Computed values

At the r2SCAN+rVV10 level, the bismuth indium sulfide BiIn3S4 in Cc, no. 9 shows a cell volume per atom of 25 Å3/atom. At the DFT (r2SCAN) level, CrCu48Sn15 in Fmm2 (no spin) shows a ρ of 9.11 g/cc, a cohesive energy of 3.67 eV per atom and an electronic density of states at the Fermi level N(EF) of 0.356 per eV per atom.